DFT results

compound	symmetry	theory	result
RbNaSrCl4	P21/m	r²SCAN + SOC	spin-orbit-induced spin splitting in the valence band 0.00 meV; spin-splitting coefficient αVB 0.00 eV Å; conduction-electron spin splitting 0.00 meV; spin-splitting coefficient αCB 0.00 eV Å
Cs3ScSe3	C2/m	r²SCAN + SOC	spin-orbit-induced spin splitting in the valence band 0.00 meV; spin-splitting coefficient αVB 0.00 eV Å; conduction-electron spin splitting 0.00 meV; spin-splitting coefficient αCB 0.00 eV Å
CdGe2Br6	C2/m	r²SCAN + SOC	spin-orbit-induced spin splitting in the valence band 0.00 meV; spin-splitting coefficient αVB 0.00 eV Å; conduction-electron spin splitting 0.00 meV; spin-splitting coefficient αCB 0.00 eV Å
Tl2GaBr3	Immm	r²SCAN + SOC	spin-orbit-induced spin splitting in the valence band 0.00 meV; spin-splitting coefficient αVB 0.00 eV Å; conduction-electron spin splitting 0.00 meV; spin-splitting coefficient αCB 0.00 eV Å
otavite (CdCO3)	R-3c	r²SCAN + SOC	spin-orbit-induced spin splitting in the valence band 0.00 meV; spin-splitting coefficient αVB 0.00 eV Å; conduction-electron spin splitting 0.00 meV; spin-splitting coefficient αCB 0.00 eV Å
RbRh(SO4)2	C2/m	r²SCAN + SOC	spin-orbit-induced spin splitting in the valence band 0.00 meV; spin-splitting coefficient αVB 0.00 eV Å; conduction-electron spin splitting 0.00 meV; spin-splitting coefficient αCB 0.00 eV Å
AcNpO4(OH)2	P-1	r²SCAN + SOC	spin-orbit-induced spin splitting in the valence band 0.00 meV; spin-splitting coefficient αVB 0.00 eV Å; conduction-electron spin splitting 0.00 meV; spin-splitting coefficient αCB 0.00 eV Å
TlAuCl2	R-3m	r²SCAN + SOC	spin-orbit-induced spin splitting in the valence band 0.00 meV; spin-splitting coefficient αVB 0.00 eV Å; conduction-electron spin splitting 0.00 meV; spin-splitting coefficient αCB 0.00 eV Å
K2O2	Cmce	r²SCAN + SOC	spin-orbit-induced spin splitting in the valence band 0.00 meV; spin-splitting coefficient αVB 0.00 eV Å; conduction-electron spin splitting 0.00 meV; spin-splitting coefficient αCB 0.00 eV Å
K2HgCl4·H2O	Pbam	r²SCAN + SOC	spin-orbit-induced spin splitting in the valence band 0.00 meV; spin-splitting coefficient αVB 0.00 eV Å; conduction-electron spin splitting 0.00 meV; spin-splitting coefficient αCB 0.00 eV Å
Ra2CuO2Br	R-3m	r²SCAN + SOC	spin-orbit-induced spin splitting in the valence band 0.00 meV; spin-splitting coefficient αVB 0.00 eV Å; conduction-electron spin splitting 0.00 meV; spin-splitting coefficient αCB 0.00 eV Å
Rb4MgF6	R-3c	r²SCAN + SOC	spin-orbit-induced spin splitting in the valence band 0.00 meV; spin-splitting coefficient αVB 0.00 eV Å; conduction-electron spin splitting 0.00 meV; spin-splitting coefficient αCB 0.00 eV Å
LiIn2PaS6	R3	r²SCAN + SOC	spin-orbit-induced spin splitting in the valence band 60 meV; conduction-electron spin splitting 43 meV
TiNb3O6	R-3	r²SCAN + SOC	spin-orbit-induced spin splitting in the valence band 0.00 meV; spin-splitting coefficient αVB 0.00 eV Å; conduction-electron spin splitting 0.00 meV; spin-splitting coefficient αCB 0.00 eV Å
NaGaUO5	C2/c	r²SCAN + SOC	spin-orbit-induced spin splitting in the valence band 0.00 meV; spin-splitting coefficient αVB 0.00 eV Å; conduction-electron spin splitting 0.00 meV; spin-splitting coefficient αCB 0.00 eV Å
C8HF7N2	P32	r²SCAN + SOC	spin-orbit-induced spin splitting in the valence band 0.00 meV; conduction-electron spin splitting 0.00 meV
NaAgSiF6	P312	r²SCAN + SOC	spin-orbit-induced spin splitting in the valence band 0.00 meV; conduction-electron spin splitting 0.00 meV
K2SiAs2	Ibam	r²SCAN + SOC	spin-orbit-induced spin splitting in the valence band 0.00 meV; spin-splitting coefficient αVB 0.00 eV Å; conduction-electron spin splitting 0.00 meV; spin-splitting coefficient αCB 0.00 eV Å
Cs2RhAgH6	P-3m1	r²SCAN + SOC	spin-orbit-induced spin splitting in the valence band 0.00 meV; spin-splitting coefficient αVB 0.00 eV Å; conduction-electron spin splitting 0.00 meV; spin-splitting coefficient αCB 0.00 eV Å
BaBiO(AsO4)	C2/m	r²SCAN + SOC	spin-orbit-induced spin splitting in the valence band 0.00 meV; spin-splitting coefficient αVB 0.00 eV Å; conduction-electron spin splitting 0.00 meV; spin-splitting coefficient αCB 0.00 eV Å
ScPS4	P-1	r²SCAN + SOC	spin-orbit-induced spin splitting in the valence band 0.00 meV; spin-splitting coefficient αVB 0.00 eV Å; conduction-electron spin splitting 0.00 meV; spin-splitting coefficient αCB 0.00 eV Å
K2SrV4O12	P4/nbm	r²SCAN + SOC	spin-orbit-induced spin splitting in the valence band 0.00 meV; spin-splitting coefficient αVB 0.00 eV Å; conduction-electron spin splitting 0.00 meV; spin-splitting coefficient αCB 0.00 eV Å
VO2F	Cc	r²SCAN + SOC	spin-orbit-induced spin splitting in the valence band 0.00 meV; conduction-electron spin splitting 22 meV
Ba4GaON3	Pbca	r²SCAN + SOC	spin-orbit-induced spin splitting in the valence band 0.00 meV; spin-splitting coefficient αVB 0.00 eV Å; conduction-electron spin splitting 0.00 meV; spin-splitting coefficient αCB 0.00 eV Å